We ran r2SCAN+rVV10 on H-covered Cu(111) at a coverage of 9.1 H atoms/nm², starting from the clean surface (0.66 nm² supercell) and found that its mean Bader charge (added H bonded to 3 Cu, in an hcp hollow) is -0.29 e and its mean H-Cu bond length (added H bonded to 3 Cu, in an hcp hollow) is 1.721 Å. We ran r2SCAN+rVV10 on anatase TiO2(101) after O-to-Cl exchange of 2.6 O atoms/nm² (2 Cl per O removed), starting from the clean surface (1.16 nm² supercell) and found that its mean atoms-in-molecules (AIM) charge by Bader partitioning for added Cl with Ti coordination number 1 is -0.51 e and its average Cl–Ti bond length of added Cl bonded to 1 Ti is 2.211 angstrom. We ran r2SCAN+rVV10 on Si(100)-(2×1), with one H on each dimer atom, after replacing 0.8 H per nm² by Br (1.18 nm² cell) and found that its mean atoms-in-molecules (AIM) charge by Bader partitioning for added Br with Si coordination number 1 is -0.70 e and its average Br–Si bond length of added Br bonded to 1 Si is 2.253 angstrom. We ran r2SCAN+rVV10 on initially bare amorphous HfO2, after adsorbing 5.0 HF per nm² (1.20 nm² cell) (remark: a rebuilt layer, which a real surface needn't reach; one patch of a glass that a learned potential made) and found that its mean atoms-in-molecules (AIM) charge by Bader partitioning for added F with Hf coordination number 1 is -0.74 e and its average F–Hf bond length of added F bonded to 1 Hf is 1.959 angstrom. We ran r2SCAN+rVV10 on F-containing a-SiO2 after O → 2 F exchange at 4.1 O/nm² (rearranged structure) (1.45 nm² supercell) (remark: a rebuilt layer, which a real surface needn't reach; one patch of a glass that a learned potential made) and found that its mean atoms-in-molecules (AIM) charge by Bader partitioning for added F with Si coordination number 1 is -0.86 e and its average F–Si bond length of added F bonded to 1 Si is 1.570 angstrom. When O-covered Al(110) at a coverage of 26.7 O atoms/nm², starting from the clean surface (0.90 nm² supercell) is calculated with r2SCAN+rVV10 (remark: a rebuilt layer, which a real surface needn't reach), the average Bader charge of added O bonded to 3 Al, at least one of which lies more than 0.6 Å above it is -1.76 e and the mean bonded O–Al interatomic distance for introduced oxygen (coordinated by 3 Al, at least one exceeding its height by more than 0.6 Å) is 1.806 angstrom. We ran r2SCAN+rVV10 on hydroxylated m-ZrO2(-111) (4.5 bridging OH nm⁻²) after exchange of 4.5 OH nm⁻² for Cl (1.33 nm² supercell) and found that its mean atoms-in-molecules (AIM) charge by Bader partitioning for added Cl with Zr coordination number 2 is -0.69 e and its average Cl–Zr bond length of added Cl bonded to 2 Zr is 2.667 angstrom. We ran r2SCAN+rVV10 on initially clean amorphous InGaZnO4 after adsorption of 6.0 HBr/nm² (1.16 nm² supercell) (remark: a rebuilt layer, which a real surface needn't reach; one patch of a glass that a learned potential made) and found that its mean atoms-in-molecules (AIM) charge by Bader partitioning for added H with O coordination number 1 is 0.62 e and its average H–O bond length of added H bonded to 1 O is 0.979 angstrom. We ran r2SCAN+rVV10 on β-Si3N4(0001) with 6.0 NH2 and 6.0 NH per nm², after replacing 6.0 NH2 per nm² by Cl (1.50 nm² cell) and found that its mean atoms-in-molecules (AIM) charge by Bader partitioning for added Cl with Si coordination number 1 is -0.79 e and its average Cl–Si bond length of added Cl bonded to 1 Si is 2.068 angstrom. When initially bare Ru(0001), after adsorbing 11.9 N per nm² (0.76 nm² cell) is calculated with r2SCAN+rVV10 (remark: a rebuilt layer, which a real surface needn't reach), the mean atoms-in-molecules (AIM) charge by Bader partitioning for added N with Ru coordination number 3 is -0.84 e and the average N–Ru bond length of added N bonded to 3 Ru is 1.923 angstrom. We ran r2SCAN+rVV10 on rearranged bare β-Ga2O3(010) after HBr adsorption to a coverage of 5.1 nm⁻² (1.37 nm² supercell) (remark: a rebuilt layer, which a real surface needn't reach) and found that its mean atoms-in-molecules (AIM) charge by Bader partitioning for added H with O coordination number 1 is 0.62 e and its average H–O bond length of added H bonded to 1 O is 0.984 angstrom. We ran r2SCAN+rVV10 on fluorinated bixbyite In2O3(111), 3.4 bridging F nm⁻², after 2.3 O nm⁻² were each replaced by 2 F (1.78 nm² supercell) (remark: a rebuilt layer, which a real surface needn't reach) and found that its mean atoms-in-molecules (AIM) charge by Bader partitioning for added F with In coordination number 2 is -0.76 e and its average F–In bond length of added F bonded to 2 In is 2.182 angstrom. We ran r2SCAN+rVV10 on initially clean TiN(100) with 11.2 nm⁻² of N replaced, each by 2 O (0.71 nm² supercell) (remark: a rebuilt layer, which a real surface needn't reach) and found that its average Bader charge of added O bonded to 3 Ti, at least one of which lies more than 0.6 Å above it is -1.21 e and its mean bonded O–Ti interatomic distance for introduced oxygen (coordinated by 3 Ti, at least one exceeding its height by more than 0.6 Å) is 1.952 angstrom. We ran r2SCAN+rVV10 on the initially clean wurtzite ZnO(10-10) surface after adsorption of 0.7 HF molecules per nm² (1.34 nm² supercell) and found that its mean atoms-in-molecules (AIM) charge by Bader partitioning for added H with O coordination number 1 is 0.59 e and its average H–O bond length of added H bonded to 1 O is 0.966 angstrom. When bare NiAl(110) following bromine adsorption, 4.3 × 10¹⁴ cm⁻² Br added (0.92 nm² supercell) is calculated with r2SCAN+rVV10, the mean Bader charge (added Br bonded to 1 Al and 2 Ni) is -0.61 e, the mean Br-Ni bond length (added Br bonded to 1 Al and 2 Ni) is 2.551 Å and the mean Br-Al bond length (added Br bonded to 1 Al and 2 Ni) is 2.510 Å. When F-covered Mo(110) at a coverage of 3.6 F atoms/nm², starting from the clean surface (0.84 nm² supercell) is calculated with r2SCAN+rVV10, the mean atoms-in-molecules (AIM) charge by Bader partitioning for added F with Mo coordination number 3 is -0.76 e and the average F–Mo bond length of added F bonded to 3 Mo is 2.235 angstrom. We ran r2SCAN+rVV10 on initially bare AlN(10-10), after replacing 2.2 N per nm² by 3 F each (0.93 nm² cell) and found that its mean atoms-in-molecules (AIM) charge by Bader partitioning for added F with Al coordination number 1 is -0.88 e and its average F–Al bond length of added F bonded to 1 Al is 1.651 angstrom. We ran r2SCAN+rVV10 on Cl-passivated Si0.5Ge0.5(100)-2×1 (1 Cl/dimer atom) at an added O coverage of 0.8 atoms nm⁻² (1.23 nm² supercell) (remark: a rebuilt layer, which a real surface needn't reach; one random arrangement of the alloy) and found that its mean atoms-in-molecules (AIM) charge by Bader partitioning for added O with Si coordination number 2 is -1.69 e and its average O–Si bond length of added O bonded to 2 Si is 1.637 angstrom. We ran r2SCAN+rVV10 on a rearranged model of OH-containing a-Al2O3 with HF adsorbed at an areal density of 0.9 nm⁻² (1.11 nm² supercell) (remark: a rebuilt layer, which a real surface needn't reach; one patch of a glass that a learned potential made) and found that its mean atoms-in-molecules (AIM) charge by Bader partitioning for added H with O coordination number 1 is 0.64 e and its average H–O bond length of added H bonded to 1 O is 0.999 angstrom. When the previously adsorbate-free (100) face of MgO loaded with 8.5 HF per square nanometer (1.41 nm² supercell) is calculated with r2SCAN+rVV10 (remark: a rebuilt layer, which a real surface needn't reach), the mean atoms-in-molecules (AIM) charge by Bader partitioning for added H with O coordination number 1 is 0.61 e and the average H–O bond length of added H bonded to 1 O is 0.969 angstrom. When initially clean Ge(100)-p(2×2) with buckled dimers after adsorption of 4.7 HCl molecules per nm² (1.28 nm² supercell) is calculated with r2SCAN+rVV10 (remark: a rebuilt layer, which a real surface needn't reach), the mean atoms-in-molecules (AIM) charge by Bader partitioning for added Cl with Ge coordination number 1 is -0.54 e and the average Cl–Ge bond length of added Cl bonded to 1 Ge is 2.170 angstrom. When initially bare RuAl(110), after adsorbing 8.0 Br per nm² (1.00 nm² cell) is calculated with r2SCAN+rVV10 (remark: r2SCAN+rVV10's magnetism here may be an artefact), the mean Bader charge (added Br bonded to 1 Al and 2 Ru) is -0.55 e, the mean Br-Ru bond length (added Br bonded to 1 Al and 2 Ru) is 2.637 Å and the mean Br-Al bond length (added Br bonded to 1 Al and 2 Ru) is 2.481 Å.